Calculated properties

formula  symmetry  theory  result
Y2PdS  #63  r2SCAN meta-GGA  unscreened plasma energy of the conduction electrons 3.64 eV; minimum unscreened plasma energy over polarizations 1.74 eV; lowest bulk plasmon energy 12.31 eV; plasmonic figure of merit −ε′/ε″ at 633 nm 0.07; absorptance averaged over the solar spectrum in the opaque limit 49 %; visible light transmittance of a 10 nm film 44 %
Ti3Rh2Ga3  #189  r2SCAN meta-GGA  unscreened plasma energy of the conduction electrons 2.71 eV; minimum unscreened plasma energy over polarizations 2.15 eV; lowest bulk plasmon energy 14.21 eV; plasmonic figure of merit −ε′/ε″ at 633 nm 0.17; absorptance averaged over the solar spectrum in the opaque limit 39 %; visible light transmittance of a 10 nm film 21 %
Mg2AuSn  #123  r2SCAN meta-GGA  unscreened plasma energy of the conduction electrons 9.15 eV; minimum unscreened plasma energy over polarizations 8.05 eV; lowest bulk plasmon energy 12.18 eV; plasmonic figure of merit −ε′/ε″ at 633 nm 2.2; absorptance averaged over the solar spectrum in the opaque limit 15 %; visible light transmittance of a 10 nm film 30 %
La3Cu8Zn  #156  r2SCAN meta-GGA  unscreened plasma energy of the conduction electrons 2.86 eV; minimum unscreened plasma energy over polarizations 2.08 eV; lowest bulk plasmon energy 12.11 eV; plasmonic figure of merit −ε′/ε″ at 633 nm 0.41; absorptance averaged over the solar spectrum in the opaque limit 36 %; visible light transmittance of a 10 nm film 24 %
MoAgZn2  #123  r2SCAN meta-GGA  unscreened plasma energy of the conduction electrons 5.94 eV; minimum unscreened plasma energy over polarizations 5.33 eV; lowest bulk plasmon energy 14.72 eV; absorptance averaged over the solar spectrum in the opaque limit 39 %; visible light transmittance of a 10 nm film 19 %; bandwidth of hyperbolic dispersion 0.00 eV
CaSc5Pt6  #65  r2SCAN meta-GGA  unscreened plasma energy of the conduction electrons 6.31 eV; minimum unscreened plasma energy over polarizations 5.97 eV; lowest bulk plasmon energy 11.91 eV; plasmonic figure of merit −ε′/ε″ at 633 nm 0.74; absorptance averaged over the solar spectrum in the opaque limit 34 %; visible light transmittance of a 10 nm film 47 %
Ir2Al2Si  P-3m1  r2SCAN meta-GGA  unscreened plasma energy of the conduction electrons 5.87 eV; minimum unscreened plasma energy over polarizations 4.43 eV; lowest bulk plasmon energy 2.19 eV; width of the transparency window above the plasmon 0.00 eV; plasmonic figure of merit −ε′/ε″ at 633 nm 0.17; absorptance averaged over the solar spectrum in the opaque limit 46 %
LaMg2Al10  #69  r2SCAN meta-GGA  unscreened plasma energy of the conduction electrons 6.14 eV; minimum unscreened plasma energy over polarizations 5.57 eV; lowest bulk plasmon energy 14.00 eV; plasmonic figure of merit −ε′/ε″ at 633 nm 1.2; absorptance averaged over the solar spectrum in the opaque limit 18 %; visible light transmittance of a 10 nm film 12 %